NbN (P-6m2), Sn on Nb's site by optB86b-vdW on r²SCAN geometries (remark: not checked against measurements) → solution energy of Sn relative to bulk Sn and bulk Nb 5.06 eV
tetragonal moly disilicide (MoSi₂) (I4/mmm), H interstitial (Hᵢ), lowest-energy site, H coordinated by 2 Si and 2 Mo, relative to gas-phase H₂ by RPBE on rescaled r²SCAN geometries (remark: not checked against measurements) → energy of solution ΔE_sol (ZPE not included) 1.29 eV, solution energy including r2SCAN zero-point energy 1.37 eV